Computed values

Within DFT (r2SCAN), Co4Ni3 in Immm is found to have a N(E) within ~0.2 eV of EF of 0.795 states/eV per atom, a spin polarization P close to the Fermi level of -66.54 % and a maximum spin magnetic moment on a single atom of 1.987 μ_B.

Within hybrid DFT (HSE06), the (100) surface plane of Sc4GeS3 in I4/mmm, #139 (13.1 Å thin film) is found to have a N(E) within ~0.2 eV of EF of 0.327 states/eV per atom.

Within MS-PBEl, LaPdZnGe2 in I-4m2, #119 is found to have a N(E) within ~0.2 eV of EF of 0.246 states/eV per atom.

Within DFT (LDA), the (001) surface plane of ZrCrB in P4/nmm, #129 (6.7 Å thin film) is found to have a N(E) within ~0.2 eV of EF of 0.858 states/eV per atom.

Within DFT (LDA), the (100) surface plane of TiIrZn2 in P2_1/m, #11 (9.9 Å thin film) is found to have a N(E) within ~0.2 eV of EF of 0.644 states/eV per atom.

Within MS-PBEl, the (101) surface plane of YbPb in P4/mmm, #123 (13.8 Å thin film) is found to have a N(E) within ~0.2 eV of EF of 0.423 states/eV per atom.

Within DFT (PBEsol), Ba2AuCuAs2 in P-6m2, #187 is found to have a N(E) within ~0.2 eV of EF of 0.132 states/eV per atom, a G_VRH of 33.07 GPa, a Hill-averaged Young's modulus of 83.63 GPa, a C11 of 118.2 GPa, a C12 of 42.72 GPa and a C13 of 36.81 GPa.

The (10-10) surface plane of Ca2Pd4InSn in P-3m1, #164 (7.9 Å thin film) was studied in DFT (r2SCAN) (remark: doubtful), where its N(E) within ~0.2 eV of EF equals 0.464 states/eV per atom.

The (101) surface plane of TaV2Mn3 in P4/mmm, #123 (8.3 Å thin film) was studied in DFT (r2SCAN), where its N(E) within ~0.2 eV of EF equals 0.788 states/eV per atom.

The (11-20) surface plane of AuInSb in P3m1, #156 (10.1 Å thin film) was studied in hybrid DFT (HSE06), where its N(E) within ~0.2 eV of EF equals 0.428 states/eV per atom.

Within r²SCAN-L, the (10-11) surface plane of V4Cr in R-3m, #166 (13.8 Å thin film) is found to have a N(E) within ~0.2 eV of EF of 1.275 states/eV per atom.

The (100) surface plane of NbCoGe in Pnma, #62 (9.4 Å thin film) was studied in hybrid DFT (HSE06), where its N(E) within ~0.2 eV of EF equals 0.181 states/eV per atom.

Within DFT (LDA), Ca3Ni2Ga4 in C2/m, #12 is found to have a N(E) within ~0.2 eV of EF of 0.565 states/eV per atom.

The (101) surface of TaNb9 in P4/mmm (6.4 Å film) was studied in r²SCAN+D3(BJ), where its N(E) within ~0.2 eV of EF equals 1.155 states/eV per atom.

The (110) surface of Nb3IrPt2 in P4/mmm (7.9 Å film) was studied in vdW-DF-C09, where its N(E) within ~0.2 eV of EF equals 1.065 states/eV per atom.

Within DFT (LDA), a (100) film of AgAl (about 9 Å thick ({110} on the underlying cubic axes), with Sn for the outermost Al) (remark: doubtful) is found to have a N(E) within ~0.2 eV of EF of 0.324 states/eV per atom.

A two-dimensional structure of TaSn2S2Se4 in C2/m, #12 (thickness of 2 layers) was studied in r²SCAN+D3(BJ), where its N(E) within ~0.2 eV of EF equals 0.175 states/eV per atom.

Within HSE06+D3(BJ), a two-dimensional structure of TaMo4Se10 in P1, #1 (1-layer) is found to have a N(E) within ~0.2 eV of EF of 0.259 states/eV per atom.

The (110) surface plane of Heusler Rh2CuSn (8.7 Å thin film) was studied in DFT (r2SCAN), where its N(E) within ~0.2 eV of EF equals 0.681 states/eV per atom.

The (010) surface plane of TaPt2Se3Te3 in Cm, #8 (3.8 Å thin film) was studied in SOGGA, where its N(E) within ~0.2 eV of EF equals 0.693 states/eV per atom.

The (010) surface plane of Ta5Rh in Cmmm, #65 (13.6 Å thin film) was studied in DFT (r2SCAN), where its N(E) within ~0.2 eV of EF equals 0.903 states/eV per atom.

A (311) slab of PtAl2 (thickness: approx. 7 Å) was studied in SOGGA, where its N(E) within ~0.2 eV of EF equals 0.529 states/eV per atom.

Within BEEF-vdW, the (110) surface of Ba2Mg3Pt2 in C2/m (8.0 Å film) is found to have a N(E) within ~0.2 eV of EF of 0.494 states/eV per atom.

Within DFT (PBEsol), Cr5Ir in P4/mmm, #123 is found to have a N(E) within ~0.2 eV of EF of 1.022 states/eV per atom, a spin polarization P close to the Fermi level of 3.95 %, a G_VRH of 130.5 GPa, a Hill-averaged Young's modulus of 338.4 GPa, a C11 of 488.2 GPa and a C12 of 135.3 GPa.

Within HSE12s, the (001) surface plane of Rh2Ni3 in Immm, #71 (6.4 Å thin film) is found to have a N(E) within ~0.2 eV of EF of 0.388 states/eV per atom, a spin polarization P close to the Fermi level of -46.17 % and a maximum spin magnetic moment on a single atom of 1.331 μ_B.

Within DFT (r2SCAN), the (001) surface of MgScNi in Cmcm (9.4 Å film) is found to have a N(E) within ~0.2 eV of EF of 0.797 states/eV per atom.

The (110) surface plane of VRh4Pt4 in I4/mmm, #139 (11.5 Å thin film) was studied in DFT (PBEsol), where its N(E) within ~0.2 eV of EF equals 1.030 states/eV per atom.

The (10-10) surface of Zr3RhPd2Al3 in P-62m (18.5 Å film) was studied in BEEF-vdW, where its N(E) within ~0.2 eV of EF equals 0.771 states/eV per atom.

The (110) surface plane of YAgCu in I4mm, #107 (12.5 Å thin film) was studied in LDA (VWN), where its N(E) within ~0.2 eV of EF equals 0.591 states/eV per atom.

Within hybrid DFT (HSE06), the (11-20) surface plane of Nb2CuC in P6_3/mmc, #194 (4.7 Å thin film) is found to have a N(E) within ~0.2 eV of EF of 0.538 states/eV per atom.

Within hybrid DFT (HSE06), a (001) slab of Ti2Rh3 (thickness ≈ 8 Å, Ni substituted for the outermost Rh) is found to have a N(E) within ~0.2 eV of EF of 0.820 states/eV per atom.

Within DFT (PBEsol), the (110) surface plane of ordered W0.4Mo0.6 in I4/mmm, #139 (6.7 Å thin film) is found to have a N(E) within ~0.2 eV of EF of 0.959 states/eV per atom.